DFT results

Q: What does r2SCAN+D3(BJ) give for ordered CaMgSe0.25S0.25Te1.5 (Pm, #6)?
A: The hole mass (harmonic mean over directions) is 0.440 m_e.

Task: estimate the DFT (r2SCAN) result for BeO (P42/mnm) (+2.4% biaxial strain in the (001) plane).
Answer: lattice constant a 4.723 Å, lattice constant c 2.659 Å, density 2.801 g/cm³, mean distance to the nearest neighbour 1.624 Å, shortest distance from O to its first shell of neighbours 1.624 Å and longest distance from O to its first shell of neighbours 1.703 Å
Measurements on unstrained BeO (beta, tetragonal, P42/mnm) find a density of 2.69 g/cm³. Measurements on unstrained BeO (β, P42/mnm) find a = 4.75, c = 2.74 Å (high-temperature phase, prepared at 2100 C, X-ray diffraction).

Task: estimate the DFT-PBEsol result for MgBe2Zn2S5 (R3m, #160).
Answer: hole mass (harmonic mean over directions) 0.516 m_e, shear modulus (Hill average) 32.49 GPa, Young's modulus (Hill average) 85.63 GPa, elastic constant C11 127.4 GPa and elastic constant C12 50.98 GPa

Q: What does hybrid DFT (HSE06) give for ordered Ti3Ge0.5Si0.5 (P-6m2, #187)?
A: The formation energy is -0.46 eV per atom.

Task: estimate the GW (G₀W₀@r2SCAN) result for ordered CoPSe0.25S0.75 (R3, #146) (+2.4% equibiaxial strain in (10-10), other strain components zero).
Answer: theoretical smallest direct gap 1.929 eV

Q: What does DFT-PBEsol give for HfTiSi (I4/mmm, #139)?
A: The volume is 16.7 Å³ per atom.

Q: What does TM give for ZrTiAg (I4mm, #107) (ε_[100] = -1%, uniaxial)?
A: The volume is 18.8 Å³ per atom.

Task: estimate the DFT-PBEsol result for CdCN2 (R-3m, #166).
Answer: lowest optical phonon at the zone centre (negative if imaginary) 192.9 cm⁻¹, mean lattice thermal conductivity at 300 K 6.487 W/(m K), lattice thermal conductivity across the c axis at 300 K 5.645 W/(m K), lattice thermal conductivity along the c axis at 300 K 8.169 W/(m K) and mean lattice thermal conductivity at 300 K with a single isotope of each element 6.537 W/(m K)

Q: What does r2SCAN+D3(BJ) give for BiPTe2I2 (Pm, #6)?
A: The hole mass (harmonic mean over directions) is 1.269 m_e.

Task: estimate the r2SCAN+D3(BJ) result for gray As (ε_[11-20] = -2%, uniaxial).
Answer: density of states within about 0.2 eV of the Fermi level 0.092 states/eV per atom, energy relative to the unstrained cell 2.467 meV/atom and uniaxial stress, positive in tension -1.763 GPa

Q: What does hybrid DFT (HSE06) give for Al5GaSn (P4/mmm, #123) (fixed Mg5GaSn cell)?
A: The theoretical band gap is 0.00 eV.

Task: estimate the HLE16 result for Al2Se3 (Cc, #9) (ε_biax = +1% in the (001) plane).
Answer: mean electronic relative permittivity 4.683 and long-wavelength refractive index (mean over directions) 2.164